crystal & case & theory & remark & vertical ionization energy [eV] & adiabatic ionization energy [eV] & vertical electron affinity [eV] & adiabatic electron affinity [eV] & anion vertical detachment energy [eV] \\
\hline
gaseous WCl3(OH) & name: trichloro(hydroxo)tungsten & CCSD(T)//ωB97X-D3(BJ) & not checked against measurements & 8.02 & 7.68 & 1.12 & 2.14 & 2.97 \\